Within r2SCAN+rVV10, HfCp(NMe2)3 adsorbed on bare TiN(111), ending in Ti (intact molecule, surface coverage 0.68 nm^-2) (remark: partly dissociated, with a bond stretched by over 18%; the slab's magnetism is unchecked; the slab's magnetism is probably much exaggerated; at best metastable, as a reacted form is lower in r2SCAN+rVV10) is found to have a shortest C-Ti bond length between adsorbate and surface of 2.05 Å, a shortest H-Ti bond length between adsorbate and surface of 1.96 Å, a largest change in Hf-C bond length on adsorption of 1.379 Å, a largest change in d(C–C) from the free to the adsorbed molecule of 0.127 Å and a largest change in C-H bond length on adsorption of 0.077 Å.
CHCHC/TiSi(210) (Si termination, lattice parameters b < c < a) was studied in rev-vdW-DF2, where its minimum adsorbate–surface C–Ti distance equals 2.00 Å, its minimum adsorbate–surface C–Si distance equals 1.92 Å, its d_max(C-C) within the adsorbate equals 1.43 Å and its max. C-H bond length (adsorbate) equals 1.11 Å.
Pt(MeCp)Me3 adsorbed on bare anatase TiO2(101) (intact molecule, surface coverage 0.86 nm^-2) was studied in r2SCAN+rVV10, where its shortest C-Ti bond length between adsorbate and surface equals 2.96 Å, its largest change in Pt-C bond length on adsorption equals -0.025 Å and its largest change in d(C–C) from the free to the adsorbed molecule equals 0.012 Å.
Within vdW-DF2, TMGa adsorbed on the clean Ti(0001) surface (intact molecule, surface coverage 0.84 nm^-2) (remark: at best metastable, as a reacted form is lower in r2SCAN+rVV10) is found to have a shortest C-Ti bond length between adsorbate and surface of 2.17 Å.